Simulation summary

(110)-oriented Al3Li4Ge3O12Br surface (space group P-43n), terminated by a half layer of AlGe over 2 O / r2SCAN / filled surface states above valence top 0.76 eV / tensile surface stress averaged over directions 0.5 N/m
(001)-oriented C8H6Br2CdN4 surface (space group Cmcm), terminated by Br over CdC8N4H6 / r2SCAN+rVV10 / filled surface states above valence top 0.25 eV / tensile surface stress averaged over directions 0.2 N/m
Ba2Cu2ThS5 (space group C2/m), (100) surface, ending in Ba over S / r2SCAN / filled surface states above valence top 0.16 eV / tensile surface stress averaged over directions 0.0 N/m
(11-20)-oriented 2H-silver cobalt oxide surface, terminated by AgCoO2 over AgCoO2 / r2SCAN+U / filled surface states above valence top 0.22 eV / empty surface states below conduction bottom 0.33 eV / tensile surface stress averaged over directions 0.6 N/m
(101)-oriented calcium ferrite-type strontium indate surface, terminated by O (out of InO) over O, In (out of InO) and Sr / r2SCAN / filled surface states above valence top 0.99 eV / empty surface states below conduction bottom 0.30 eV / tensile surface stress averaged over directions 0.9 N/m
(112)-oriented scheelite-type strontium tungstate surface, terminated by O over O / r2SCAN / filled surface states above valence top 0.34 eV / tensile surface stress averaged over directions 0.4 N/m
(010)-oriented WMnSr2O6 surface (space group P21/c), terminated by O over O / r2SCAN+U / filled surface states above valence top 0.41 eV / tensile surface stress averaged over directions 0.6 N/m
(100)-oriented NdNaO2 surface (space group I41/amd), terminated by NdNaO2 over NdNaO2 / r2SCAN (remark: 4f levels left out) / filled surface states above valence top 0.26 eV / empty surface states below conduction bottom 0.44 eV / tensile surface stress averaged over directions 1.4 N/m
Rb3Au3Sb2 (space group R-3m), (01-15) surface, ending in half a plane of Au over Sb / r2SCAN+rVV10 / filled surface states above valence top 0.30 eV / empty surface states below conduction bottom 0.78 eV / tensile surface stress averaged over directions -0.1 N/m
(010)-oriented potassium metavanadate surface (space group Pbcm), terminated by O over K / r2SCAN / filled surface states above valence top 0.31 eV / tensile surface stress averaged over directions 0.2 N/m
Y3CoO6 (space group Cmc21), (010) surface, ending in 2 O over O and 3 Y / r2SCAN+U / filled surface states above valence top 0.43 eV / tensile surface stress averaged over directions -1.0 N/m
(100)-oriented In2TeSe4 surface (space group I4/m), terminated by Se over Se and In2Te / r2SCAN+rVV10 / filled surface states above valence top 0.22 eV / tensile surface stress averaged over directions 0.1 N/m